| formula | case | method | remark | transition level above valence band of InP (+1/0) [eV] | transition level below conduction band of InP (+1/0) [eV] | transition level above valence band of amorphous Al2O3 (+1/0) [eV] | transition level below conduction band of amorphous Al2O3 (+1/0) [eV] |
|---|---|---|---|---|---|---|---|
| P_In near the interface of Al2O3 on InP(001) with In termination | 8.6 Å into the InP from interface 2, the lower cation-terminated (001) face of InP against Al2O3, at a site bonded to 4 P | DFT-HSE06 | one site in one model; this method missed its lab check | 1.04 | 0.28 | 2.28 | 3.16 |